Simulation summary

surface reaction CH3C(C)CCH3* + O* ⟶ CH3C(C)CCH2* + OH* on the Ru(0001) slab by RPBE//rev-vdW-DF2 => activation energy relative to the separately adsorbed reactants 1.45 eV
reaction Ta(N(CH3)2)2(NH)* + H* → Ta(N(CH3)2)(NH)* + HN(CH3)2* on N-terminated ε-TaN(10-11) by RPBE//rev-vdW-DF2 (remark: the saddle is only one stage's, and another may be higher; DFT didn't follow the whole path) => activation energy relative to the separately adsorbed reactants 2.30 eV
hfac* + H2O2* → Hhfac* + OOH* on Rh(111), Hhfac: hexafluoroacetylacetone (enol), hfac: hexafluoroacetylacetonate by r²SCAN+rVV10//rev-vdW-DF2 (remark: the same calculation in rev-vdW-DF2 missed its lab check; a lower minimum lies just before the saddle; the slab's lower magnetic state isn't used) => activation energy relative to the separately adsorbed reactants 0.14 eV
the reaction Al(CH3)2* + RhCl(CO)2* → Al(CH3)2Cl* + Rh(CO)2* on Al/Rh-terminated RhAl(110) by r²SCAN+rVV10//rev-vdW-DF2 (remark: the same calculation in rev-vdW-DF2 missed its lab check) => activation energy relative to the separately adsorbed reactants 0.46 eV
reaction Mo(PhEt)2* + O* → Mo(PhEt)* + cyclo[C(CH2CH3)(O)CHCHCHCHCH]* on Mo(110), PhEt: ethylbenzene by rev-vdW-DF2 (remark: this method missed its lab check; the path may rise further; only an estimate, as no saddle converged) => activation energy relative to the separately adsorbed reactants 1.45 eV
the reaction IrF6* + AlH2* → IrF5* + AlH2F* on Ir(111) by RPBE//rev-vdW-DF2 (remark: a bond is so stretched that an adsorbate may be little more than its pieces; a lower path, on which other bonds change too, may exist) => activation energy relative to the separately adsorbed reactants 0.66 eV
reaction Ni(tmeda)Cl2* + SiCl3* → Ni(tmeda)Cl* + SiCl4* on Ni-terminated δ-Ni2Si(100) (axes b < a < c), tmeda: tetramethylethylenediamine by rev-vdW-DF2 (remark: this method missed its lab check; only an estimate, as no saddle converged; further bonds break past the saddle) => activation energy relative to the separately adsorbed reactants 0.81 eV
conversion of adsorbed WBr5 and adsorbed SiH3 into adsorbed WBr4 and adsorbed SiH3Br on Si-terminated tetragonal WSi2(112) by rev-vdW-DF2 (remark: this method missed its lab check; further bonds break past the saddle; the top lies below the separated reactants or products) => activation energy relative to the separately adsorbed reactants 0.18 eV
elementary step Mo(NH2)Cl* + H* → Mo(NH2)* + HCl* on β-Mo2N(001) with mixed Mo/N termination by optB88-vdW//rev-vdW-DF2 (remark: the same calculation in rev-vdW-DF2 missed its lab check; the program warned about an electronic state; the saddle is only one stage's, and another may be higher; DFT didn't follow the whole path) => activation energy relative to the separately adsorbed reactants 3.01 eV
the reaction H2O* + O* → 2 OH* on Al/Sc-terminated Al3Sc(111) by optB88-vdW//rev-vdW-DF2 (remark: the same calculation in rev-vdW-DF2 missed its lab check) => activation energy relative to the separately adsorbed reactants 0.50 eV
reaction Al(CH3)2* + CuI* → Al(CH3)2I* + Cu* on Cu(111) by RPBE//rev-vdW-DF2 (remark: the saddle is only one stage's, and another may be higher; DFT didn't follow the whole path) => activation energy relative to the separately adsorbed reactants 0.15 eV
reaction Co(iPr-amd)* + H* → Co* + HiPr-amd* on Co(0001), HiPr-amd: N,N'-diisopropylacetamidine, iPr-amd: N,N'-diisopropylacetamidinate by optB88-vdW//rev-vdW-DF2 (remark: the same calculation in rev-vdW-DF2 missed its lab check; the saddle is only one stage's, and another may be higher; DFT didn't follow the whole path) => activation energy relative to the separately adsorbed reactants 1.65 eV
Ti(NH2)Cl3* + H* → Ti(NH2)Cl2* + HCl* step on the (100) surface of TiN with mixed N/Ti termination by optB88-vdW//rev-vdW-DF2 (remark: the same calculation in rev-vdW-DF2 missed its lab check; freeing the products takes more than this barrier; only an estimate, as no saddle converged; a reactant or product has no intact minimum) => activation energy relative to the separately adsorbed reactants 2.22 eV
reaction Ni(dmap)2* + H* → Ni(dmap)* + Hdmap* on Al/Ni-terminated NiAl(110), Hdmap: 1-dimethylamino-2-propanol, dmap: 1-dimethylamino-2-propoxide by rev-vdW-DF2 (remark: this method missed its lab check; a lower path, on which other bonds change too, may exist; only an estimate, as no saddle converged) => activation energy relative to the separately adsorbed reactants 0.47 eV
reaction between adsorbed Al(CH3CH(CH2)CH3)3Cl and adsorbed Ta(CH3)3Cl that yields adsorbed Al(CH3CH(CH2)CH3)2Cl and adsorbed Ta(CH3CH(CH2)CH3)(CH3)3Cl on the Al-terminated (110) surface of Al3Ta by optB88-vdW//rev-vdW-DF2 (remark: the same calculation in rev-vdW-DF2 missed its lab check) => activation energy relative to the separately adsorbed reactants 2.43 eV
reaction Ti(N(CH3)2)2Cl2* + SiI3* → Ti(N(CH3)2)2Cl* + SiClI3* on Si-terminated C54-TiSi2(111) by r²SCAN+rVV10//rev-vdW-DF2 (remark: the same calculation in rev-vdW-DF2 missed its lab check; a lower path, on which other bonds change too, may exist; further bonds break past the saddle) => activation energy relative to the separately adsorbed reactants 1.73 eV
reaction Mo(N(CH3)2)4* + H* → Mo(N(CH3)2)3* + HN(CH3)2* on Si-terminated Mo3Si(110) by optB88-vdW//rev-vdW-DF2 (remark: the same calculation in rev-vdW-DF2 missed its lab check; an adsorbed state has a lower form, perhaps behind a barrier; the program warned about an electronic state; only an estimate, as no saddle converged) => activation energy relative to the separately adsorbed reactants 1.10 eV
the reaction Al(CH3)3F* + IrF5* → Al(CH3)2F* + Ir(CH3)F5* on Al/Ir-terminated IrAl(110) by RPBE//rev-vdW-DF2 (remark: probably too high; only an estimate, as no saddle converged) => activation energy relative to the separately adsorbed reactants 2.04 eV
surface step AlH3Cl* + TiCl3* → TiHCl3* + AlH2Cl* on the aluminum-terminated (110) face of Al3Ti by optB88-vdW//rev-vdW-DF2 (remark: the same calculation in rev-vdW-DF2 missed its lab check; the saddle is only one stage's, and another may be higher; DFT didn't follow the whole path) => activation energy relative to the separately adsorbed reactants 0.52 eV
Al* + RuCl4* → AlCl* + RuCl3* on Al-terminated RuAl(100) by rev-vdW-DF2 (remark: this method missed its lab check; the saddle is only one stage's, and another may be higher; DFT didn't follow the whole path) => activation energy relative to the separately adsorbed reactants 0.40 eV
surface reaction CH2CC* + O* ⟶ CHCC* + OH* on the Ni(111) slab by rev-vdW-DF2 (remark: this method missed its lab check) => activation energy relative to the separately adsorbed reactants 1.35 eV
reaction Co(tmeda)Cl* + Al(CH3)3Cl* → Co(tmeda)(CH3)Cl* + Al(CH3)2Cl* on Al/Co-terminated CoAl(110), tmeda: tetramethylethylenediamine by RPBE//rev-vdW-DF2 (remark: a lower minimum lies just before the saddle; only an estimate, as no saddle converged) => activation energy relative to the separately adsorbed reactants 1.26 eV
reaction H2O* + O* → 2 OH* on Si-terminated MnP-type RhSi(011) (axes b < a < c) by rev-vdW-DF2 (remark: this method missed its lab check; the barrier may be too low, as DFT didn't follow the whole path; a lower minimum lies just before the saddle; the top lies below the separated reactants or products) => activation energy relative to the separately adsorbed reactants -0.09 eV
reaction of adsorbed RuCl4 with adsorbed SiI3 to form adsorbed RuCl3 and SiClI3 on CsCl-type RuSi(110) with mixed Ru/Si termination by RPBE//rev-vdW-DF2 (remark: the path may rise further; only an estimate, as no saddle converged; further bonds break past the saddle) => activation energy relative to the separately adsorbed reactants 1.38 eV